Computed values

According to G₀W₀@r2SCAN, before the exciton, Ca2Ge3O8 (C2/m) has a computed band gap by G0W0, before the exciton of 5.89 eV.

According to r²SCAN, Y2Os(001) (Pnma) (remark: on (001), C next to Os and Y, H to Os) has a barrier to splitting gaseous CH4 in r2SCAN of 0.614 eV, a barrier to splitting adsorbed CH4 in r2SCAN of 0.76 eV and a transition-state energy for splitting CH4 in r2SCAN of 0.61 eV.

At the r²SCAN level, Mn2Co (I41/amd) (without spin polarization) shows a volume of 10 Å³ per atom.

At the r2SCAN+rVV10 level, Ni3S4 (Fd-3m) shows a formation energy of -0.5 eV per atom. As measured, it has a formation enthalpy of -301.2 kJ/mol (298 K).

At the r²SCAN level, scheelite sodium perrhenate(112) (remark: on (112), next to O and Re) shows a barrier to splitting gaseous H2 in r2SCAN of 1.97 eV, a barrier to splitting adsorbed H2 in r2SCAN of 2.06 eV, a transition-state energy for splitting H2 in r2SCAN of 1.97 eV and an energy of H2's fragments side by side in r2SCAN of 0.93 eV.

According to r²SCAN, AgSn2Sb3 (Cc) has a volume of 34 Å³ per atom.

At the r2SCAN+rVV10 level, Pb8Sn7RuTe16 (Cm) shows a bulk modulus of 37 GPa.

At the r2SCANh level, TlAg7Zn16B8O32 (I-42m) shows a volume of 10 Å³ per atom.

According to r²SCAN, Pr4SbTe3 (I4/mmm) has a density of 6.68 g/cm³, an energy above competing phases of 1 meV/atom and a states at Fermi level of 0.46 per eV per atom.

At the the study of adsorption in BEEF-vdW (on RPBE's structures) level, W2Al(001) (P42/mnm) shows a spread of the adsorption energy of H over BEEF-vdW's ensemble of 0.06 eV.

At the r²SCAN level, Sr2Ti3O8 (C2/m) shows a density of 4.29 g/cm³, an energy above competing phases of 46 meV/atom and a cohesive energy of 6.48 eV/atom.

At the r2SCAN+rVV10 level, NaMnVO4 (Pnma) shows a shear modulus of 37 GPa and a Young's modulus of 98 GPa.

At the r2SCAN+U level, LiNi2O4 (Imma) shows a largest atomic moment of 0.95 μB, a magnetisation of 0.18 T and a lead of parallel spins over the best other order of 3 meV per magnetic atom.

According to r²SCAN, NaAu2Zn3 (P6/mmm) has a bulk modulus of 78 GPa.

At the r²SCAN level, SrAu2Ga2(112) (P4/nmm) shows a work function of 3.6 eV.

According to r²SCAN, ZrTa5C5 (Cm) has a volume of 12 Å³ per atom.